First-principles data

Crystal	Space group	Functional	Largest principal Born effective charge of Mo [e]
LiGdMo₂O₈	#13	derived from Berry phases for the Born charges (r²SCAN+U)	6.11
Ca₂TaMoO₆	#11	derived from Berry phases for the Born charges (r²SCAN+U)	4.07
alpha-NiMoO₄	-	derived from Berry phases for the Born charges (r²SCAN+U)	6.32
LaMo₂O₆	#4	derived from Berry phases for the Born charges (r²SCAN+U)	7.38